Calculations on AlGa2P2As (No. 44) with DFT (LDA) yield a hole mass (harmonic mean over directions) of 0.220 m_e.
Calculations on a freestanding sheet of BiSbSeTe2 with PBE0@PBE yield a computed smallest direct gap of 1.939 eV.